First-principles data

compound; space group; case; functional; remark; hafnium-177 hyperfine interaction tensor eigenvalue closest to zero [MHz]; intermediate-magnitude principal value of the ¹⁷⁷Hf hyperfine tensor [MHz]; largest-magnitude principal value of the ¹⁷⁷Hf hyperfine tensor [MHz]
monoclinic HfO2; -; W_{Hf}–V_{Hf}, charge -1, spin 1/2, about C1 symmetry, nucleus: Hf with 7 O at 2.05 to 2.21 Å, 2.11 Å from the atom with the most spin; HSE06; "this charge is never the stable one; the isotropic part lacks core polarization"; -24.6; -24.9; -26.6
ordered Hf0.5Zr0.5O2; Pc; C_{O}–C_{O}, polar orthorhombic phase, Hf and Zr in alternate (001) planes, charge +1, spin 1/2, on the O site with 2 Hf and 2 Zr at a mean 2.19 Å and the O site with 2 Hf and 2 Zr at a mean 2.19 Å, about C1 symmetry, nucleus: Hf with 6 O at 2.03 to 2.26 Å and 1 C at 2.43 Å, 2.43 Å from the atom with the most spin; HSE06; "hardly checked against measurements for such a metal; this charge is never the stable one; the isotropic part lacks core polarization"; -11.6; -12.3; -13.6
HfSiO4; I41/amd; N on O's site next to P on Si's site, charge +1, spin 1/2, about Cs symmetry, nucleus: Hf with 7 O at 2.07 to 2.29 Å and 1 N at 2.24 Å, 2.24 Å from the atom with the most spin; HSE06; the isotropic part lacks core polarization; -17.1; -17.8; -20.8